DFT-PBEsol predicts that In2Ga3AlSb5As (Cm) has a mean distance from As to its 4 nearest neighbours of 2.560 Å and a mean distance from Sb to its 4 nearest neighbours of 2.704 Å.
DFT (r2SCAN) gives an O dopant on a N site (site 3 of 4) in Y6ScGaN8 (C2/m) (x_O = 6.25%) a lattice constant a of 22.09 Å, a lattice constant b of 3.375 Å, a lattice constant c of 5.911 Å, a mean distance from the doped site to its 6 nearest neighbours of 2.464 Å and a change in volume per atom of 0.604 %.